DFT results

ScSb2Se3SBr in Cm by hybrid DFT (HSE06) (remark: doubtful: it includes the strain energy of another functional's geometry) → excess enthalpy over a mechanical mixture of C2/m ScSb2S4Br and C2/m ScSb2Se4Br -5.592 meV atom⁻¹